{"formula": "InB3PBi3", "sg": "Pmm2", "xc": "LAK", "remark": "doubtful: it includes the strain energy of another functional's geometry", "enthalpy of formation [eV per atom]": 0.6}
{"formula": "LaIr2Ga2", "sg": "I4/mmm", "xc": "SevenNet-l3i5 (machine-learned potential)", "elastic constant C44 [GPa]": 35.22, "Poisson's ratio νH in the Hill approximation": 0.388, "isotropic aggregate VP [km/s]": 3.794, "vt (polycrystal) [km/s]": 1.620, "elastic Debye temperature θD [K]": 203.4}
{"formula": "Zr2NiSi2", "sg": "Immm", "xc": "vdW-DF", "N(E) within ~0.2 eV of EF [states/eV per atom]": 0.726}
{"formula": "LaY2RhPd2Si3", "sg": "Amm2", "xc": "mBEEF", "enthalpy of formation [eV per atom]": -0.9}
{"formula": "Pd6Cu2B", "sg": "Fm-3m", "xc": "GGA-PBEsol", "volume per atom [A^3/atom]": 13}
{"formula": "TaMoW2", "sg": "Fm-3m", "xc": "vdW-DF2", "Poisson's ratio νH in the Hill approximation": 0.312, "isotropic aggregate VP [km/s]": 4.911, "vt (polycrystal) [km/s]": 2.566, "elastic Debye temperature θD [K]": 329.4}
{"formula": "Bi2In2Sb2Se9", "sg": "C2/m", "xc": "r²SCAN+D3(BJ)", "remark": "doubtful", "directional harmonic mean hole mass ⟨1/mh*⟩⁻¹ [m0]": 0.483}
{"formula": "Cs4Tl4Te4SeS", "sg": "P-1", "case": "biaxial ε∥ = -0.75%, (001) plane", "xc": "GAM", "volume per atom [A^3/atom]": 47}